First-principles data

When YbAuSi (Imm2) is calculated with r²SCAN, the calculated electronic band gap is 0.00 eV.

When CaCdCl4 (P2/m) is calculated with HSE06, the calculated electronic band gap is 5.27 eV.

We ran r²SCAN on In2La8Rh (C2/m) and found that its calculated electronic band gap is 0.00 eV.

When Sr5Te4S (I4/mmm) is calculated with HSE06, the calculated electronic band gap is 2.44 eV.

We ran r²SCAN on Co7Rh3 (C2/m) and found that its calculated electronic band gap is 0.00 eV.

We ran HSE06 on C12H19Ga (P-1) and found that its calculated electronic band gap is 4.67 eV.

When ordered Rb0.4K0.6Br (C2/m) is calculated with r2SCAN+rVV10, the calculated electronic band gap is 4.56 eV.

We ran HSE06 on Ba2Fe(HP2O7)(P2O7) (P1) and found that its calculated electronic band gap is 4.02 eV.

When C14H10N2OS (Pc) is calculated with HSE06, the calculated electronic band gap is 2.64 eV.

When Hf5NiSb3 (P63/mcm) is calculated with r²SCAN, the calculated electronic band gap is 0.00 eV.

We ran HSE06 on BaN2 (I4/mmm) and found that its calculated electronic band gap is 0.75 eV.

When CrErHO5 (P21/c) is calculated with HSE06 (remark: 4f levels left out), the calculated electronic band gap is 3.86 eV.

We ran HSE06 on NZP-type O12P3RbTi2 and found that its calculated electronic band gap is 4.45 eV.

We ran HSE06 on LiNa4Pa3S8 (R-3m) and found that its calculated electronic band gap is 0.00 eV.

When C12H7LaN2O7 (Cc) is calculated with HSE06, the calculated electronic band gap is 3.07 eV.

When HoPd3S4 (Pm-3n) is calculated with HSE06 (remark: 4f levels left out), the calculated electronic band gap is 0.00 eV.

We ran GW (G0W0 from r2SCAN) on PtS8Sn3 (R-3m) and found that its calculated electronic band gap is 2.07 eV.

We ran r2SCAN+rVV10 on Rb2TlTeS (P21/m) and found that its calculated electronic band gap is 0.00 eV.

We ran HSE06 on Br8Ca3Ge (R-3m) and found that its calculated electronic band gap is 4.06 eV.

We ran HSE06 on Cl3Lu (R-3) and found that its calculated electronic band gap is 6.30 eV.

We ran HSE06 on GeNiRu (Cm) and found that its calculated electronic band gap is 0.00 eV.

When BaGaPdSr (R3m) is calculated with r2SCAN+rVV10, the calculated electronic band gap is 0.00 eV.

We ran GW (G0W0 from r2SCAN) on MgSnO3 (R3c) and found that its calculated electronic band gap is 4.87 eV. In the lab, MgSnO3 (phase not stated) shows an optical gap of 3.38 eV (film, direct allowed, spray-deposited from 1:1 Mg:Sn solution, annealed at 500 C, Tauc plot).

We ran HSE06 on Mg2Pd5Sn (Pbam) and found that its calculated electronic band gap is 0.00 eV.